DFT results

We ran r2SCAN on Ge2Mn6Sn4Y (space group P6/mmm, #191) and found that its rigidity modulus is 56 GPa and its Young's modulus E is 131 GPa.

When BiNPr2 (space group P4/nmm, #129) is calculated with r2SCAN, the rigidity modulus is 24 GPa and the Young's modulus E is 64 GPa.

When CdGa4MnS8 (space group P-4, #81) is calculated with r2SCAN+rVV10, the rigidity modulus is 24 GPa and the Young's modulus E is 61 GPa.

We ran r2SCAN on Ho2Pt5Si2 (space group P4/mmm, #123) and found that its rigidity modulus is 61 GPa and its Young's modulus E is 163 GPa.

When Li3VO4 (trilithium vanadate) (space group Pmn2_1, #31) is calculated with r2SCAN, the rigidity modulus is 36 GPa and the Young's modulus E is 93 GPa.

When Ca3O9Ru2 (space group P-1, #2) is calculated with r2SCAN, the rigidity modulus is 28 GPa and the Young's modulus E is 73 GPa.

When In5Se8 (space group P-42m, #111) is calculated with r2SCAN+rVV10, the rigidity modulus is 12 GPa and the Young's modulus E is 31 GPa.

We ran r2SCAN on O6Pr3Tb (space group R-3, #148) and found that its rigidity modulus is 51 GPa and its Young's modulus E is 136 GPa.

When GeTe3Y (space group R-3, #148) is calculated with r2SCAN+rVV10, the rigidity modulus is 15 GPa and the Young's modulus E is 38 GPa.

We ran r2SCAN+rVV10 on Al3Cl12Y (space group P3_112, #151) and found that its rigidity modulus is 3 GPa and its Young's modulus E is 8 GPa.

When Ni6Si4Tm (space group P-6m2, #187) is calculated with r2SCAN, the rigidity modulus is 80 GPa and the Young's modulus E is 210 GPa.

We ran r2SCAN on C3Ta2Zr2 (space group C2/m, #12) and found that its rigidity modulus is 136 GPa and its Young's modulus E is 341 GPa.

We ran r2SCAN+D4 on beta-diarsenic tritelluride (space group R-3m, #166) and found that its rigidity modulus is 21 GPa and its Young's modulus E is 51 GPa.

We ran r2SCAN+rVV10 on C3Nb2Zr2 (space group R-3m, #166) and found that its rigidity modulus is 144 GPa and its Young's modulus E is 357 GPa.

We ran r2SCAN on B2Os3Sc (space group P6/mmm, #191) and found that its rigidity modulus is 134 GPa and its Young's modulus E is 348 GPa.

We ran r2SCAN on Cu7Pd (space group Fm-3m, #225) and found that its rigidity modulus is 61 GPa and its Young's modulus E is 163 GPa.

When GaSn3Sr4 (space group Pmm2, #25) is calculated with r2SCAN, the rigidity modulus is 25 GPa and the Young's modulus E is 62 GPa.

We ran r2SCAN on Ni3Si (trinickel silicide) (space group Pm-3n, #223) and found that its rigidity modulus is 67 GPa and its Young's modulus E is 183 GPa. As measured, Ni3Si (Pm-3m) has a Young's modulus of 139.3 GPa.

We ran r2SCAN+U on GdMoO6Sr2 (space group P2_1/c, #14) and found that its rigidity modulus is 66 GPa and its Young's modulus E is 171 GPa.

When Ga3RuZr2 (space group Pm, #6) is calculated with r2SCAN, the rigidity modulus is 49 GPa and the Young's modulus E is 130 GPa.

We ran r2SCAN on MgN3Nb2 (space group P6_3/mcm, #193) and found that its rigidity modulus is 204 GPa and its Young's modulus E is 492 GPa.

When IrNZr3 (space group Cmcm, #63) is calculated with r2SCAN+rVV10, the rigidity modulus is 84 GPa and the Young's modulus E is 218 GPa.

When Ag2BGaO4 (space group I-4, #82) is calculated with r2SCAN, the rigidity modulus is 34 GPa and the Young's modulus E is 94 GPa.

When BaCrF5 (space group P212121) is calculated with r2SCAN, the rigidity modulus is 26 GPa and the Young's modulus E is 67 GPa.